PBEsol ΔSCF on r²SCAN+rVV10 geometries predicts that a surface Hf atom (bonded to 6 O, and to N of the adsorbate; 1.8 Å below the adsorbate-free surface's top heavy atom; one of 2 alike) beside the adsorbed product of the step O-H* + Zr(NMe2)4 → O-Zr(NMe2)3* + HNMe2 on HfO2(-111) (monoclinic, hydroxylated, 2.3 terminal OH nm⁻² + 2.3 bridging OH nm⁻²) (θ = 0.76 nm⁻²) (remark: its lab check passed, but had no case like this; the product may have lower forms; less sure for a transition metal in a compound) has a core-level Hf 4f7/2 binding-energy shift (relative to the substrate's own line) of -0.06 eV.